{"formula": "amorphous GeS2", "case": "reaction Ge-S + HBr → Ge-Br + H-S of one molecule with one Ge-S bond, at one 2.22 Å bond picked as typical, with the attacked Ge bonded to 4 S, and the leaving S to 2 Ge at an angle of 106° to the bond", "xc": "rev-vdW-DF2 on r2SCAN+rVV10 geometries", "remark": "barely checked against measurements; a learned potential made the glass; probably about 0.2 eV too low, to judge by coupled cluster on molecules; the highest of 2 saddles", "transition-state energy (relative to the free gas and the empty glass) [eV]": 0.53, "activation barrier (from the molecule's lowest state beside the bond) [eV]": 0.87}
{"formula": "HfSiO4 in non-crystalline form", "case": "reaction Si-O + CH3OH → Si-OCH3 + H-O of one molecule with one Si-O bond, at one 1.66 Å bond picked as typical, with the attacked Si bonded to 4 O, and the leaving O to 1 Si and 2 Hf at angles of 100° and 101° to the bond", "xc": "PBE0-D3(BJ) on r2SCAN+rVV10 geometries", "remark": "barely checked against measurements; a learned potential made the glass; probably about 0.2 eV too low, to judge by coupled cluster on molecules; the search is unsure in glasses with a metal; the highest of 2 saddles; a higher saddle may lie on the way", "transition-state energy (relative to the free gas and the empty glass) [eV]": 1.70}
{"formula": "Si28B6P4O75 model of BPSG with three B and two P for every 14 Si", "case": "reaction Si-O + HBr → Si-Br + H-O of one molecule with one Si-O bond, at one 1.62 Å bond picked as typical, with the attacked Si bonded to 4 O, and the leaving O to 2 Si at an angle of 142° to the bond", "xc": "PBE0-D3(BJ) on r2SCAN+rVV10 geometries", "remark": "barely checked against measurements; the glass is a bond-switching model; probably about 0.2 eV too low, to judge by coupled cluster on molecules; the attacked bond doesn't fully break", "transition-state energy (relative to the free gas and the empty glass) [eV]": 1.67, "activation barrier (from the molecule's lowest state beside the bond) [eV]": 2.20}
{"formula": "amorphous SiO_x (x = 1.75) in a supercell of composition Si40O70", "case": "reaction Si-O + H2 → Si-H + H-O of one molecule with one Si-O bond, at one 1.62 Å bond picked as typical, with the attacked Si bonded to 4 O, and the leaving O to 2 Si at an angle of 125° to the bond", "xc": "rev-vdW-DF2 on r2SCAN+rVV10 geometries", "remark": "barely checked against measurements; the glass is a bond-switching model; probably about 0.2 eV too low, to judge by coupled cluster on molecules", "transition-state energy (relative to the free gas and the empty glass) [eV]": 2.62, "activation barrier (from the molecule's lowest state beside the bond) [eV]": 2.11}
{"formula": "a-SiC:H (42 at.% H, Si40C44H60)", "case": "reaction Si-C + CH3OH → Si-OCH3 + H-C of one molecule with one Si-C bond, at one 1.89 Å bond picked for a low product, with the attacked Si bonded to 4 C, and the leaving C to 1 H and 3 Si at angles of 84°, 113° and 116° to the bond", "xc": "r2SCAN on r2SCAN+rVV10 geometries", "remark": "barely checked against measurements; the glass is a bond-switching model; probably about 0.2 eV too low, to judge by coupled cluster on molecules", "transition-state energy (relative to the free gas and the empty glass) [eV]": 2.13, "activation barrier (from the molecule's lowest state beside the bond) [eV]": 1.74}
{"formula": "ZnSnO3 in non-crystalline form", "case": "reaction Zn-O + H2O → Zn-OH + H-O of one molecule with one Zn-O bond, at one 2.06 Å bond picked as typical, with the attacked Zn bonded to 4 O, and the leaving O to 3 Zn and 1 Sn at angles of 86°, 109° and 118° to the bond", "xc": "r2SCAN on r2SCAN+rVV10 geometries", "remark": "barely checked against measurements; a learned potential made the glass; other bonds change too; probably about 0.2 eV too low, to judge by coupled cluster on molecules; the search is unsure in glasses with a metal", "transition-state energy (relative to the free gas and the empty glass) [eV]": 1.22}
{"formula": "InGaZnO4 in non-crystalline form", "case": "reaction Zn-O + H2 → Zn-H + H-O of one molecule with one Zn-O bond, at one 1.99 Å bond picked as typical, with the attacked Zn bonded to 4 O, and the leaving O to 3 Zn and 1 In at angles of 107°, 108° and 126° to the bond", "xc": "rev-vdW-DF2 on r2SCAN+rVV10 geometries", "remark": "barely checked against measurements; a learned potential made the glass; other bonds change too; probably about 0.2 eV too low, to judge by coupled cluster on molecules; the search is unsure in glasses with a metal; reducing the cations instead may be far more favourable", "transition-state energy (relative to the free gas and the empty glass) [eV]": 1.60, "activation barrier (from the molecule's lowest state beside the bond) [eV]": 0.74}
{"formula": "silanol-terminated SiO2(101) in the α-cristobalite structure, α_OH = 4.9 OH/nm² (single silanols only)", "case": "reaction O-Co(C5H5)* + NH3 → O-Co(NH2)* + CpH (co-reactant's ligand exchange; following O-H* + CoCp2 → O-Co(C5H5)* + CpH; the grafted Co is bonded to one O and one OH of the surface), 1.63 nm² cell", "xc": "ωB97M-V//r2SCAN+rVV10", "remark": "r2SCAN+rVV10 missed its lab check on barriers; a spin crossing wasn't calculated; its electronic state is in doubt; the reference surface isn't in its lowest form", "transition-state energy (relative to the separated reactants) [eV]": 0.77}
{"formula": "La2Si2O7 in non-crystalline form", "case": "reaction Si-O + H2 → Si-H + H-O of one molecule with one Si-O bond, mean over 3 typical bonds", "xc": "rev-vdW-DF2 on r2SCAN+rVV10 geometries", "remark": "barely checked against measurements; a learned potential made the glass; probably about 0.2 eV too low, to judge by coupled cluster on molecules; the search is unsure in glasses with a metal; at some sites the attacked bond doesn't fully break", "transition-state energy (relative to the free gas and the empty glass) [eV]": 2.49}
{"formula": "NH2/NH-terminated β-Si3N4(0001) (6.0 and 6.0 nm⁻², respectively)", "case": "etch step (*N)2(*NH)Si(NH2) + HF(g) + MeOH(g) → (*N)2(*NH)SiF + CH3OH(g) + NH3(g) (HF replacing NH2, with MeOH as the proton's relay), 1.50 nm² cell", "xc": "r2SCAN+rVV10", "remark": "this method missed its lab check on barriers", "transition-state energy (relative to the separated reactants) [eV]": -0.36, "reverse barrier (from the adsorbed products) [eV]": 1.52}
{"formula": "amorphous SrTiO3", "case": "reaction Ti-O + H2 → Ti-H + H-O of one molecule with one Ti-O bond, at one 1.98 Å bond picked for a low transition state, with the attacked Ti bonded to 5 O, and the leaving O to 3 Ti and 1 Sr at angles of 96°, 107° and 156° to the bond", "xc": "r2SCAN+rVV10", "remark": "barely checked against measurements; a learned potential made the glass; other bonds change too; probably about 0.2 eV too low, to judge by coupled cluster on molecules; the search is unsure in glasses with a metal; reducing the cations instead may be far more favourable; the attacked bond doesn't fully break", "transition-state energy (relative to the free gas and the empty glass) [eV]": 0.73}
{"formula": "Zr2Al2O7 in non-crystalline form", "case": "reaction Zr-O + NH3 → Zr-NH2 + H-O of one molecule with one Zr-O bond, at one 2.03 Å bond picked for a low transition state and for a low product, with the attacked Zr bonded to 7 O, and the leaving O to 1 Al and 2 Zr at angles of 104° and 129° to the bond", "xc": "r2SCAN+rVV10", "remark": "barely checked against measurements; a learned potential made the glass; other bonds change too; probably about 0.2 eV too low, to judge by coupled cluster on molecules; the search is unsure in glasses with a metal; the attacked bond doesn't fully break", "transition-state energy (relative to the free gas and the empty glass) [eV]": 1.08}
{"formula": "GeSe in non-crystalline form", "case": "reaction Ge-Se + HCl → Ge-Cl + H-Se of one molecule with one Ge-Se bond, at one 2.4 Å bond picked as typical, with the attacked Ge bonded to 2 Se and 2 Ge, and the leaving Se to 2 Ge at an angle of 96° to the bond", "xc": "r2SCAN+rVV10", "remark": "barely checked against measurements; a learned potential made the glass; other bonds change too; probably about 0.2 eV too low, to judge by coupled cluster on molecules; the highest of 2 saddles; the attacked bond doesn't fully break", "transition-state energy (relative to the free gas and the empty glass) [eV]": 1.21, "activation barrier (from the molecule's lowest state beside the bond) [eV]": 1.16}
{"formula": "WO3 in non-crystalline form", "case": "reaction W-O + NH3 → W-NH2 + H-O of one molecule with one W-O bond, at one 1.93 Å bond picked as typical, with the attacked W bonded to 6 O, and the leaving O to 2 W at an angle of 109° to the bond", "xc": "PBE0-D3(BJ) on r2SCAN+rVV10 geometries", "remark": "barely checked against measurements; a learned potential made the glass; its cells are open ones, with large voids; probably about 0.2 eV too low, to judge by coupled cluster on molecules; the search is unsure in glasses with a metal; the attacked bond doesn't fully break", "transition-state energy (relative to the free gas and the empty glass) [eV]": 0.66, "activation barrier (from the molecule's lowest state beside the bond) [eV]": 1.42}
{"formula": "Hf2Si2O5N2 in non-crystalline form", "case": "reaction Hf-O + NH3 → Hf-NH2 + H-O of one molecule with one Hf-O bond, mean over 3 typical bonds", "xc": "rev-vdW-DF2 on r2SCAN+rVV10 geometries", "remark": "barely checked against measurements; a learned potential made the glass; probably about 0.2 eV too low, to judge by coupled cluster on molecules; the search is unsure in glasses with a metal; at some sites the attacked bond doesn't fully break", "transition-state energy (relative to the free gas and the empty glass) [eV]": 1.90}
{"formula": "amorphous Si4O5N2", "case": "reaction Si-O + HBr → Si-Br + H-O of one molecule with one Si-O bond, at one 1.62 Å bond picked for a low transition state, with the attacked Si bonded to 2 O and 2 N, and the leaving O to 2 Si at an angle of 132° to the bond", "xc": "PBE0-D3(BJ) on r2SCAN+rVV10 geometries", "remark": "barely checked against measurements; a learned potential made the glass; probably about 0.2 eV too low, to judge by coupled cluster on molecules; the attacked bond doesn't fully break", "transition-state energy (relative to the free gas and the empty glass) [eV]": 0.46, "activation barrier (from the molecule's lowest state beside the bond) [eV]": 0.90}
{"formula": "H-Ge(110) surface with each top Ge atom singly terminated", "case": "etch step (*Ge)(*GeH)2Ge(NH2) + HCl(g) → (*Ge)(*GeH)GeCl(NH2) + *GeH2 (HCl breaking the Ge-Ge chain bond), 1.36 nm² cell", "xc": "r2SCAN+rVV10", "remark": "this method missed its lab check on barriers; a higher saddle may lie on the way", "transition-state energy (relative to the separated reactants) [eV]": 1.34, "reverse barrier [eV]": 0.58}
{"formula": "amorphous SiBCN containing 8 atomic percent hydrogen (modeled as Si28B24N54C8H10)", "case": "reaction Si-C + CH3OH → Si-OCH3 + H-C of one molecule with one Si-C bond, at one 1.82 Å bond picked for a low transition state, with the attacked Si bonded to 3 N and 1 C, and the leaving C to 1 B and 2 Si at angles of 106° and 133° to the bond", "xc": "r2SCAN on r2SCAN+rVV10 geometries", "remark": "barely checked against measurements; the glass is a bond-switching model; other bonds change too; this glass's gap and easiest reactions may be those of defects; probably about 0.2 eV too low, to judge by coupled cluster on molecules; the attacked bond doesn't fully break; counted from a lower form of the glass", "transition-state energy (relative to the free gas and the empty glass) [eV]": 0.36}
{"formula": "hydrogenated amorphous silicon carbon nitride (SiCN:H) with 21 at.% H (model composition Si46N32C26H28)", "case": "reaction Si-N + H2 → Si-H + H-N of one molecule with one Si-N bond, mean over 3 typical bonds", "xc": "rev-vdW-DF2 on r2SCAN+rVV10 geometries", "remark": "barely checked against measurements; the glass is a bond-switching model; this glass's gap and easiest reactions may be those of defects; probably about 0.2 eV too low, to judge by coupled cluster on molecules; many such bonds gave no path; at some sites the attacked bond doesn't fully break", "transition-state energy (relative to the free gas and the empty glass) [eV]": 2.42, "activation barrier (from the molecule's lowest state beside the bond) [eV]": 1.54}
{"formula": "As2Se3 in non-crystalline form", "case": "reaction As-Se + H2 → As-H + H-Se of one molecule with one As-Se bond, lowest found in a search over such bonds", "xc": "rev-vdW-DF2 on r2SCAN+rVV10 geometries", "remark": "barely checked against measurements; a learned potential made the glass; probably about 0.2 eV too low, to judge by coupled cluster on molecules", "transition-state energy (relative to the free gas and the empty glass) [eV]": 1.01}
{"formula": "TeO2 in non-crystalline form", "case": "reaction Te-O + H2O → Te-OH + H-O of one molecule with one Te-O bond, at one 2.13 Å bond picked for a low transition state, with the attacked Te bonded to 4 O, and the leaving O to 2 Te at an angle of 112° to the bond", "xc": "r2SCAN on r2SCAN+rVV10 geometries", "remark": "barely checked against measurements; a learned potential made the glass; probably about 0.2 eV too low, to judge by coupled cluster on molecules; a higher saddle may lie on the way", "transition-state energy (relative to the free gas and the empty glass) [eV]": 0.29}
{"formula": "sp²-bonded amorphous BN", "case": "reaction B-N + H2S → B-SH + H-N of one molecule with one B-N bond, at one 1.46 Å bond picked as typical, with the attacked B bonded to 3 N, and the leaving N to 3 B at angles of 121° and 129° to the bond", "xc": "r2SCAN on r2SCAN+rVV10 geometries", "remark": "barely checked against measurements; the glass is a bond-switching model; probably about 0.2 eV too low, to judge by coupled cluster on molecules", "transition-state energy (relative to the free gas and the empty glass) [eV]": 1.71, "activation barrier (from the molecule's lowest state beside the bond) [eV]": 1.82}
{"formula": "hydrogen-free silicon oxycarbide glass with 9 atomic percent carbon (simulated as Si42C10O64)", "case": "reaction Si-C + H2S → Si-SH + H-C of one molecule with one Si-C bond, lowest found in a search over such bonds", "xc": "rev-vdW-DF2 on r2SCAN+rVV10 geometries", "remark": "barely checked against measurements; the glass is a bond-switching model; probably about 0.2 eV too low, to judge by coupled cluster on molecules", "transition-state energy (relative to the free gas and the empty glass) [eV]": 1.46}
{"formula": "bare Pt(111)", "case": "reaction Pt(MeCp)Me3 → C9H15Pt* + H* (dissociative adsorption), 1.07 nm² cell", "xc": "rev-vdW-DF2//r2SCAN+rVV10", "remark": "r2SCAN+rVV10 missed its lab check on barriers; its electronic state is in doubt", "transition-state energy (relative to the separated reactants) [eV]": -0.39, "reverse barrier [eV]": 0.96}
{"formula": "amorphous Zn2SiO4", "case": "reaction Si-O + NH3 → Si-NH2 + H-O of one molecule with one Si-O bond, at one 1.6 Å bond picked for a low transition state, with the attacked Si bonded to 4 O, and the leaving O to 1 Si and 1 Zn at an angle of 109° to the bond", "xc": "PBE0-D3(BJ) on r2SCAN+rVV10 geometries", "remark": "barely checked against measurements; a learned potential made the glass; other bonds change too; probably about 0.2 eV too low, to judge by coupled cluster on molecules; the search is unsure in glasses with a metal; leaves out any barrier to the bond's final parting; includes a lasting rearrangement of the glass", "transition-state energy (relative to the free gas and the empty glass) [eV]": 0.23}
{"formula": "a-SiO2 (1 OH per 6 Si, Si36O75H6 supercell)", "case": "reaction Si-O + HBr → Si-Br + H-O of one molecule with one Si-O bond, at one 1.61 Å bond picked for a low product, with the attacked Si bonded to 4 O, and the leaving O to 2 Si at an angle of 141° to the bond", "xc": "PBE0-D3(BJ) on r2SCAN+rVV10 geometries", "remark": "barely checked against measurements; the glass is a bond-switching model; probably about 0.2 eV too low, to judge by coupled cluster on molecules", "transition-state energy (relative to the free gas and the empty glass) [eV]": 1.04, "activation barrier (from the molecule's lowest state beside the bond) [eV]": 1.21}
{"formula": "MgSiO3 in non-crystalline form", "case": "reaction Mg-O + H2 → Mg-H + H-O of one molecule with one Mg-O bond, lowest found in a search over such bonds", "xc": "PBE0-D3(BJ) on r2SCAN+rVV10 geometries", "remark": "barely checked against measurements; a learned potential made the glass; probably about 0.2 eV too low, to judge by coupled cluster on molecules; the search is unsure in glasses with a metal; includes a lasting rearrangement of the glass; a higher saddle may lie on the way", "transition-state energy (relative to the free gas and the empty glass) [eV]": 1.06}